First-principles data

Compound & Symmetry & System & Functional & Remark & Result \\
\hline
NpCuSbO & P4/nmm, no. 129 & - & OFR2 & - & density of states within about 0.2 eV of the Fermi level 0.818 states/eV per atom; spin polarisation near the Fermi level 78.21 %; largest spin moment on one atom 3.370 μB \\
Ti$_2$Ni$_4$ZnAl & P$\bar{3}$m1, no. 164 & -2.4% [1$\bar{1}$00] uniaxial strain & PBEsol & - & density of states within about 0.2 eV of the Fermi level 0.779 states/eV per atom; energy relative to the unstrained cell 4.350 meV/atom; uniaxial stress, positive in tension -4.532 GPa \\
Nb$_4$CrMoB$_4$ & P4/m, no. 83 & - & HSE06 & - & density of states within about 0.2 eV of the Fermi level 0.243 states/eV per atom; shear modulus (Hill average) 210.3 GPa; Young's modulus (Hill average) 506.2 GPa; elastic constant C11 577.0 GPa; elastic constant C12 127.5 GPa; elastic constant C13 151.2 GPa \\
Ga$_4$NAs$_3$ & Pmm2, no. 25 & - & r2SCAN & - & density of states within about 0.2 eV of the Fermi level 0.019 states/eV per atom \\
P & R$\bar{3}$m, no. 166 & starting from the R$\bar{3}$m structure & vdW-DF3-opt2 & - & density of states within about 0.2 eV of the Fermi level 0.151 states/eV per atom; mean Fermi velocity 6.069 10⁵ m/s \\
Cu2PdSn & R3m & at 2.5 GPa & PBEsol & - & density of states within about 0.2 eV of the Fermi level 0.321 states/eV per atom \\
CrSi & P2$_1$3, no. 198 & +3% (111) biaxial strain & vdW-DF2 & doubtful: the average over energy may be far from the value at the Fermi level itself, and can even change the other way & density of states within about 0.2 eV of the Fermi level 1.111 states/eV per atom \\
Ta5Au & C2/m & - & HSE06 & - & density of states within about 0.2 eV of the Fermi level 0.581 states/eV per atom \\
TaNbSi$_3$C$_5$ & P3m1, no. 156 & -2% [1$\bar{1}$00] uniaxial strain & PBEsol & - & density of states within about 0.2 eV of the Fermi level 0.366 states/eV per atom; energy relative to the unstrained cell 5.314 meV/atom; uniaxial stress, positive in tension -7.008 GPa \\
Ru$_2$Ir$_3$Ag$_3$ & Pmm2, no. 25 & - & r2SCAN & - & density of states within about 0.2 eV of the Fermi level 1.258 states/eV per atom \\
NbS$_2$ & R$\bar{3}$m, no. 166 & -1.2% (0001) biaxial strain & HSE12s & - & density of states within about 0.2 eV of the Fermi level 0.501 states/eV per atom; mean Fermi velocity 5.193 10⁵ m/s \\
VFe2Al & Fm-3m & - & AM05 & - & density of states within about 0.2 eV of the Fermi level 0.117 states/eV per atom \\